First-principles data

We ran optB88-vdW//rev-vdW-DF2 on the reaction Pt(CH3)3Cp(g) + SiH2I2(g) → PtSi(s) + CpH(g) + 3/2 C2H4(g) + H2(g) + 2 HI(g) (remark: this method missed its lab check, putting depositions too far uphill) and found that its ΔEel for the reaction is 0.15 eV, its reaction free energy at 200 °C with each gas at 1 bar is -2.27 eV, its reaction free energy at 300 °C with each gas at 1 bar is -2.70 eV and its reaction free energy at 400 °C with each gas at 1 bar is -3.13 eV.
When the gas-phase reaction SiCl(CH3)3 + Si(NH2)(OSiH3)3 → Si(CH3)3(NHSi(OSiH3)3) + HCl (second reactant: a molecular model of an amino group on oxide; surface modeled: silicon oxynitride) is calculated with PW6B95-D3(BJ)//ωB97X-D3(BJ) (remark: not checked against measurements), the relative enthalpy ΔH of the singlet TS in step 1 of 2 at 298 K (separated reactants as zero) is 67.3 kJ/mol.